We ran r2SCAN+rVV10//rev-vdW-DF2 on an adlayer of atomic Al on Al/Cu-terminated θ-CuAl2(101) (1.41 nm² cell) (remark: not checked against measurements) and found that its E_form per adsorbate (mean, 0.7 nm⁻², μ_Al = bulk Al) is -0.05 eV, its E_form per adsorbate (mean, 2.1 nm⁻², μ_Al = bulk Al) is -0.11 eV, its E_form per adsorbate (mean, 4.3 nm⁻², μ_Al = bulk Al) is -0.14 eV, its E_form per adsorbate (mean, 12.8 nm⁻², μ_Al = bulk Al) is -0.07 eV and its E_form per adsorbate (mean, 14.9 nm⁻², μ_Al = bulk Al) is -0.03 eV.
When an adlayer of C2H5 on aluminum-terminated ZrAl3(110) with the D0₂₃ structure (in-plane cell area 1.47 nm²) is calculated with optB88-vdW//rev-vdW-DF2 (remark: not checked against measurements; the surface itself rearranges; may be far too high, as forms that rebuild the surface were set aside), the average formation energy per adsorbate at a coverage of 7.5 nm⁻², relative to gas-phase CH4 and H2 is 1.23 eV.
We ran optB88-vdW//rev-vdW-DF2 on a layer of adsorbed cyclopentadienyl (Cp) on the Al-terminated (100) surface of NiAl (in-plane cell area 1.49 nm²) (remark: not checked against measurements) and found that its average formation energy per adsorbate at a coverage of 0.7 nm⁻², relative to gas-phase CH4 and H2 is 3.65 eV, its average formation energy per adsorbate at a coverage of 1.3 nm⁻², relative to gas-phase CH4 and H2 is 3.69 eV, its average formation energy per adsorbate at a coverage of 2.0 nm⁻², relative to gas-phase CH4 and H2 is 3.73 eV, its average formation energy per adsorbate at a coverage of 2.7 nm⁻², relative to gas-phase CH4 and H2 is 3.75 eV, its average formation energy per adsorbate at a coverage of 3.3 nm⁻², relative to gas-phase CH4 and H2 is 4.15 eV and its average formation energy per adsorbate at a coverage of 4.0 nm⁻², relative to gas-phase CH4 and H2 is 4.47 eV.
When an acetylacetonate (acac) adlayer on Rh(100) (1.82 nm² cell, acac: acetylacetonate) is calculated with r2SCAN+rVV10//rev-vdW-DF2 (remark: not checked against measurements), the average formation energy per adsorbate at a coverage of 3.9 nm⁻², relative to gas-phase CH4, H2O and H2 is 4.93 eV, the average formation energy per adsorbate at a coverage of 4.4 nm⁻², relative to gas-phase CH4, H2O and H2 is 5.27 eV and the average formation energy per adsorbate at a coverage of 5.0 nm⁻², relative to gas-phase CH4, H2O and H2 is 5.48 eV.
We ran RPBE//rev-vdW-DF2 on an adlayer of acac on Al/Cu-terminated η2-CuAl(001) (axes b < c < a) (1.23 nm² cell, acac: acetylacetonate) (remark: not checked against measurements) and found that its average formation energy per adsorbate at a coverage of 0.8 nm⁻², relative to gas-phase CH4, H2O and H2 is 4.68 eV, its average formation energy per adsorbate at a coverage of 1.6 nm⁻², relative to gas-phase CH4, H2O and H2 is 4.81 eV, its average formation energy per adsorbate at a coverage of 2.4 nm⁻², relative to gas-phase CH4, H2O and H2 is 4.89 eV, its average formation energy per adsorbate at a coverage of 3.2 nm⁻², relative to gas-phase CH4, H2O and H2 is 5.22 eV and its average formation energy per adsorbate at a coverage of 4.1 nm⁻², relative to gas-phase CH4, H2O and H2 is 5.94 eV.
When an adlayer of OH on Al-terminated Ni2Al3(10-11) (1.21 nm² cell) is calculated with optB88-vdW//rev-vdW-DF2 (remark: not checked against measurements; the surface itself rearranges), the average formation energy per adsorbate at a coverage of 8.3 nm⁻², relative to gas-phase H2O and H2 is -1.78 eV and the average formation energy per adsorbate at a coverage of 12.4 nm⁻², relative to gas-phase H2O and H2 is -1.72 eV.
When atomic nitrogen adsorbed as a layer on Al/Ru-terminated RuAl(110) (in-plane cell area 1.01 nm²) is calculated with RPBE//rev-vdW-DF2 (remark: not checked against measurements), the adlayer formation energy per adsorbate at 1.0/nm², with gas-phase N2 as the reference state is -0.46 eV, the adlayer formation energy per adsorbate at 3.9/nm², with gas-phase N2 as the reference state is -0.38 eV, the adlayer formation energy per adsorbate at 5.9/nm², with gas-phase N2 as the reference state is -0.12 eV and the adlayer formation energy per adsorbate at 7.9/nm², with gas-phase N2 as the reference state is 0.03 eV.
When an adlayer of CH3O on Ir(100) (1.19 nm² cell) is calculated with r2SCAN+rVV10//rev-vdW-DF2 (remark: a forced packing, past saturation), the average formation energy per adsorbate at a coverage of 10.9 nm⁻², relative to gas-phase CH4, H2O and H2 is 1.34 eV.
We ran rev-vdW-DF2 on adsorbed SiCl on the Si/Ti-terminated (0001) surface of Ti5Si3 (in-plane cell area 1.44 nm²) (remark: not checked against measurements; at best metastable in rev-vdW-DF2) and found that its average formation energy per adsorbate at a coverage of 6.9 nm⁻², relative to gas-phase SiH4, HCl and H2 is -1.53 eV and its average formation energy per adsorbate at a coverage of 9.0 nm⁻², relative to gas-phase SiH4, HCl and H2 is -1.38 eV.